Simulation summary

compound & space group & system & method & remark & result \\
\hline
Pt₂Al₃ & No. 164 & v_Al–Oᵢ center, vacant Al site, Wyckoff position 2d & RPBE + defect scattering theory & not checked against measurements; only metastable, as the same atoms are lower as a pair & average residual resistivity per at.% over crystal directions, dilute limit 30.8 μΩ cm per at.% \\
NiSi & No. 62 & one excess P atom, in a Si site, the original Si pushed off it & PBEsol + defect scattering theory & not checked against measurements; less reliable, as a host atom has left its site; another form has nearly the same energy & average residual resistivity per at.% over crystal directions, dilute limit 31.8 μΩ cm per at.% \\
Al₂Sc & No. 227 & v_Al–Oᵢ center & PBEsol + defect scattering theory & not checked against measurements & dρ_0/dc (c → 0) 35.2 μΩ cm per at.% \\
Al8Mo3 & C2/m & interstitial O next to a vacancy of Al, vacancy on the 4i Al site whose nearest neighbor is Al at 2.68 Å, cell with β = 101° & PBEsol + defect scattering theory & not checked against measurements; only the initial slope, as a whole at.% may add far less; may not be converged with the cell's size; may not be converged with the k-points & average residual resistivity per at.% over crystal directions, dilute limit 4380 μΩ cm per at.% \\